| Crystal | Space group | Case | Functional | Remark | Result |
|---|---|---|---|---|---|
| D0c Pt3Al | - | Co on the Al site, 1 in 8 | PBEsol+DMFT | - | largest screened d-shell local moment in the paramagnetic phase 1.959 Bohr magnetons; maximum short-time (τ = 0) d-shell moment 2.091 Bohr magnetons |
| tetragonal V4W3 | I4/mmm | - | GGA-PBEsol | - | bulk modulus 246 GPa |
| delta′-niobium(III) nitride | - | As on the N site, 1 in 18 | GGA-PBEsol | - | electronic density of states near the Fermi level (within about 0.4 eV) 0.243 states/eV per atom |
| Sc5Pd2As | Fmmm | - | r2SCAN+SOC | - | electronic density of states near the Fermi level (within about 0.4 eV) 0.815 states/eV per atom |
| trigonal HfPdGe | P31m | Bi on the Ge site (next to 6 Hf and 3 Pd), 1 in 9 | HSE | - | substitutional energy 1.94 eV |
| CuCoS2 | - | (11-20) film, about 12 Å thick (on the ordered crystal's own axes) | GGA-PBEsol | - | conduction band minimum below the vacuum level 5.29 eV |
| monoclinic Y2FeC2 | C2/m | neutral C vacancy (next to 2 Fe), 30-atom cell, from the pure elements | r2SCAN+rVV10 | doubtful: it includes the strain energy of another functional's geometry | energy of formation 1.24 eV |
| rhombohedral Ta2RuCoSi2(11-20) slab | R-3m | 3.9 Å film | HISS+SOC | - | calculated E_gap 0.00 eV |